DFT results

We ran HSE06 hybrid DFT on the (10-1) surface of Rb2PaF7 (space group C2/c) (ending in F over Rb, from the bulk band edges) and found that its CBM depth below vacuum is 2.7 eV.
When tetragonal Y2PdAl8(001) surface (space group P4/mmm) (outermost layer 2 Al, subsurface Y and, on the other side, outermost layer Y, subsurface Al) is calculated with r2SCAN meta-GGA, the γ_avg is 1.22 J/m² and the azimuthally averaged mean surface stress (tensile > 0) is 1.9 N/m.